{"compound": "PbBe₃TeSSe₂", "space_group": "#8", "method": "DFT-r2SCAN", "mean atomic volume [Å^3/atom]": 21.7}
{"compound": "Mg3NBi", "space_group": "Pm-3m", "system": "at 10 GPa", "method": "DFT-r2SCAN", "mean atomic volume [Å^3/atom]": 15.3}